Simulation summary

Sn2ZrTiS4Se4 [No. 2]
functional: OFR2
remark: doubtful: it includes the strain energy of another functional's geometry
enthalpy of mixing ΔH_mix from the C2/m end members SnZrS2Se2 and SnTiS2Se2: 4.067 meV/atom